Calculated properties

AlSb (F-43m) with Si on 6.25% of the Sb sites (1.1×10²¹ cm⁻³), periodic array of neutral dopants, at the undoped r2SCAN+rVV10 lattice, no spin-orbit coupling; r²SCAN (remark: not checked against measurements); distance of the Fermi level below the top of the valence band when as many holes are added to the undoped host's rigid bands 0.272 eV; electronic density of states at E<sub>F</sub> from the undoped band structure, held rigid with the same number of valence band holes 6.2e+21 per eV per cm³
GaAs (F-43m) with Hg replacing 3.12% of the Ga atoms (6.9×10²⁰ cm⁻³), regularly spaced neutral dopants, constrained to the pristine r2SCAN cell, no SO coupling; HSE06 on r²SCAN geometries (remark: not checked against measurements); distance of the Fermi level below the top of the valence band when as many holes are added to the undoped host's rigid bands 0.228 eV; electronic density of states at E<sub>F</sub> from the undoped band structure, held rigid with the same number of valence band holes 4.7e+21 per eV per cm³
BP (F-43m) with 6.25% of the P atoms replaced by C (2.7×10²¹ cm⁻³), regularly spaced neutral dopants, constrained to the pristine r2SCAN cell, no SO coupling; r²SCAN (remark: not checked against measurements); distance of the Fermi level below the top of the valence band when as many holes are added to the undoped host's rigid bands 0.552 eV; electronic density of states at E<sub>F</sub> from the undoped band structure, held rigid with the same number of valence band holes 7.8e+21 per eV per cm³
CdTe (F-43m) with N replacing 6.25% of the Te atoms (9.0×10²⁰ cm⁻³), periodic doping, neutral charge state, lattice vectors held at pristine r2SCAN+rVV10 values, SOC off; HSE06 on r²SCAN geometries (remark: not checked against measurements); distance of the Fermi level below the top of the valence band when as many holes are added to the undoped host's rigid bands 0.206 eV; electronic density of states at E<sub>F</sub> from the undoped band structure, held rigid with the same number of valence band holes 6.9e+21 per eV per cm³
GaSb (F-43m) with 6.25% of the Sb atoms replaced by Ge (1.1×10²¹ cm⁻³), periodic doping, neutral charge state, lattice vectors held at pristine r2SCAN+rVV10 values, SOC off; r²SCAN (remark: not checked against measurements); distance of the Fermi level below the top of the valence band when as many holes are added to the undoped host's rigid bands 0.388 eV; electronic density of states at E<sub>F</sub> from the undoped band structure, held rigid with the same number of valence band holes 4.8e+21 per eV per cm³
AlP (F-43m) with Be replacing 1.56% of the Al atoms (3.8×10²⁰ cm⁻³), regularly spaced neutral dopants, constrained to the pristine r2SCAN cell, no SO coupling; r²SCAN (remark: not checked against measurements); distance of E<sub>F</sub> below the VB edge (undoped host, equal number of holes, jellium countercharge) 0.080 eV
InSb (F-43m) with Zn replacing 3.12% of the In atoms (4.5×10²⁰ cm⁻³), periodic doping, neutral charge state, lattice vectors held at pristine r2SCAN+rVV10 values, SOC off; TASK on r²SCAN geometries (remark: not checked against measurements); valence band maximum relative to the Fermi level 0.207 eV; E<sub>C</sub> − E<sub>F</sub> 0.632 eV
BP (F-43m) with Be on 6.25% of the B sites (2.7×10²¹ cm⁻³), periodic array of neutral dopants, at the undoped r2SCAN lattice, no spin-orbit coupling; r²SCAN (remark: not checked against measurements); distance of the Fermi level below the top of the valence band when as many holes are added to the undoped host's rigid bands 0.552 eV; electronic density of states at E<sub>F</sub> from the undoped band structure, held rigid with the same number of valence band holes 7.8e+21 per eV per cm³
SiGe (F-43m) with Be replacing 1.56% of the Ge atoms (3.7×10²⁰ cm⁻³), ordered alloy, periodically repeated neutral dopants, lattice constants fixed at the undoped r2SCAN values, no SOC; LAK on r²SCAN geometries (remark: not checked against measurements); distance of the Fermi level below the top of the valence band when as many holes are added to the undoped host's rigid bands 0.289 eV; electronic density of states at E<sub>F</sub> from the undoped band structure, held rigid with the same number of valence band holes 4.1e+21 per eV per cm³
AlSb (F-43m) with Zn on 6.25% of the Al sites (1.1×10²¹ cm⁻³), periodic array of neutral dopants, at the undoped r2SCAN+rVV10 lattice, no spin-orbit coupling; LAK on r²SCAN geometries (remark: not checked against measurements); valence band maximum relative to the Fermi level 0.262 eV; E<sub>C</sub> − E<sub>F</sub> 1.846 eV
AlSb (F-43m) with C replacing 1.56% of the Sb atoms (2.7×10²⁰ cm⁻³), periodic doping, neutral charge state, lattice vectors held at pristine r2SCAN+rVV10 values, SOC off; LAK on r²SCAN geometries (remark: not checked against measurements); valence band maximum relative to the Fermi level 0.105 eV; E<sub>C</sub> − E<sub>F</sub> 1.706 eV
2H-MoS2 (P63/mmc) with Ta on 3.12% of the Mo sites (5.8×10²⁰ cm⁻³), bulk layered crystal, periodic array of neutral dopants, at the undoped r2SCAN+rVV10 lattice, no spin-orbit coupling; HSE06 on r²SCAN+rVV10 geometries (remark: not checked against measurements); distance of E<sub>F</sub> below the VB edge (undoped host, equal number of holes, jellium countercharge) 0.356 eV
CdTe (F-43m) with P replacing 3.12% of the Te atoms (4.5×10²⁰ cm⁻³), periodic doping, neutral charge state, lattice vectors held at pristine r2SCAN+rVV10 values, SOC off; HSE06 on r²SCAN geometries (remark: not checked against measurements); distance of the Fermi level below the top of the valence band when as many holes are added to the undoped host's rigid bands 0.131 eV; electronic density of states at E<sub>F</sub> from the undoped band structure, held rigid with the same number of valence band holes 5.2e+21 per eV per cm³
BAs (F-43m) with Si on 1.56% of the As sites (5.7×10²⁰ cm⁻³), periodic array of neutral dopants, at the undoped r2SCAN lattice, no spin-orbit coupling; TASK on r²SCAN geometries (remark: not checked against measurements); distance of E<sub>F</sub> below the VB edge (undoped host, equal number of holes, jellium countercharge) 0.285 eV
BAs (F-43m) with C replacing 1.56% of the As atoms (5.7×10²⁰ cm⁻³), regularly spaced neutral dopants, constrained to the pristine r2SCAN cell, no SO coupling; r²SCAN (remark: not checked against measurements); valence band maximum relative to the Fermi level 0.247 eV; E<sub>C</sub> − E<sub>F</sub> 1.609 eV
AlSb (F-43m) with Mg replacing 3.12% of the Al atoms (5.4×10²⁰ cm⁻³), periodic doping, neutral charge state, lattice vectors held at pristine r2SCAN+rVV10 values, SOC off; TASK on r²SCAN geometries (remark: not checked against measurements); distance of the Fermi level below the top of the valence band when as many holes are added to the undoped host's rigid bands 0.181 eV; electronic density of states at E<sub>F</sub> from the undoped band structure, held rigid with the same number of valence band holes 4.5e+21 per eV per cm³